Formula & Symmetry & System & Method & Surface energy σ [J m-2] \\
\hline
hexagonal BeSrSi & #194 & (10$\bar{1}$2) surface plane & r2SCAN & 0.98 \\
monoclinic Al$_2$Be$_3$GeSe$_4$ & #5 & (112) surface plane & r2SCAN+rVV10 & 0.71 \\
rhombohedral Mo$_2$AsTe$_4$ & #166 & (0001) surface plane & r2SCAN+rVV10 & 0.20 \\
orthorhombic Be$_2$CuBS$_4$ & #31 & (120) surface plane & r2SCAN+rVV10 & 0.75 \\